DFT results

We ran r²SCAN on an In atom (bonded to 5 O; 3.37 Å from the defect) at interstitial H (charge +1; as a hydroxyl; nearest metals In at 2.6 Å, In at 2.6 Å, In at 2.6 Å, In at 2.8 Å and In at 3.2 Å) in amorphous ternary oxide containing indium and gallium in a mole ratio of 3 to 1 (remark: such values missed their lab check, which had only other elements; a learned potential made the glass; includes a lasting rearrangement of the glass) and found that its nuclear quadrupole interaction constant C_Q(¹¹⁵In) is 195 MHz and its asymmetry parameter of the nuclear quadrupole interaction is 0.57.
When an In atom (bonded to 6 O; 3.90 Å from the defect) at interstitial H (charge -1; as H on metal; nearest metals In at 1.8 Å, In at 2.1 Å, In at 2.4 Å, Zn at 3.0 Å and Zn at 3.1 Å) in amorphous ternary oxide containing indium and zinc in a mole ratio of 2 to 1 is calculated with r²SCAN (remark: such values missed their lab check, which had only other elements; a learned potential made the glass; usually not the lowest form at this charge; the sign means little, as η is near 1), the nuclear quadrupole interaction constant C_Q(¹¹⁵In) is -188 MHz and the asymmetry parameter of the nuclear quadrupole interaction is 0.99.
When an In atom (bonded to 5 O; to 6 O without the defect; 2.87 Å from the defect) at interstitial H (charge -1; as a hydroxyl; nearest metals In at 2.6 Å, In at 2.6 Å, In at 2.6 Å, Ga at 2.8 Å and In at 2.9 Å) in amorphous ternary oxide containing indium and gallium in a mole ratio of 2 to 1 is calculated with HSE06 on r2SCAN geometries (remark: such values missed their lab check, which had only other elements; a learned potential made the glass; it may ionize in a larger cell; metals trap two of the electrons, and in HSE06 such forms are almost never as stable as charge +1), the nuclear quadrupole interaction constant C_Q(¹¹⁵In) is 253 MHz.
We ran r²SCAN on an In atom (bonded to 6 O; to 5 O without the defect; 3.43 Å from the defect) at an O vacancy holding one H (charge +1; as H on metal; the missing O was bonded to 1 In, 2 Ga and 1 Zn; nearest metals Ga at 1.8 Å, Zn at 2.2 Å, In at 2.4 Å, Ga at 3.1 Å and Zn at 3.5 Å) in amorphous InGaZnO_x (In/Ga/Zn molar ratio 2/3/1) (remark: such values missed their lab check, which had only other elements; a learned potential made the glass; includes a lasting rearrangement of the glass) and found that its nuclear quadrupole interaction constant C_Q(¹¹⁵In) is 251 MHz and its asymmetry parameter of the nuclear quadrupole interaction is 0.60.